Simulation summary

AgCdAuGeTe4 in I-4, (213) surface | DFT-r2SCAN | γ_surf 0.31 J m-2
(1 7 0) orthorhombic Mo₃B₄ surface in Immm | DFT-PBEsol | γ_surf 2.71 J m-2
(0001) hexagonal RuIr₂ surface in P6₃/mmc | r2SCAN+rVV10 | γ_surf 2.72 J m-2
(1 1 2) tetragonal Ag₃In₈Ga surface in I4/mmm | DFT-r2SCAN | γ_surf 0.56 J m-2